Y3ZrN4 [Cmmm, #65] was studied in r2SCAN meta-GGA, where its Y 4d orbital occupancy per atom equals 1.5, its DOS-weighted average of E − EF over occupied Y 4d states equals -3.71 eV, its Zr 4d orbital occupancy per atom equals 2.2, its DOS-weighted average of E − EF over occupied Zr 4d states equals -3.96 eV, its N 2p orbital occupancy per atom equals 4.2 and its DOS-weighted average of E − EF over occupied N 2p states equals -3.79 eV.